Task: estimate the GW (G0W0@PBE) result for InGaAl₄P₆ (C222, orthorhombic).
Answer: calculated direct band gap 2.210 eV

Task: estimate the PBE+D3(BJ) result for MgBr₂ (P3̄m1, trigonal) (same cell size and shape as MgCl₂).
Answer: calculated direct band gap 4.788 eV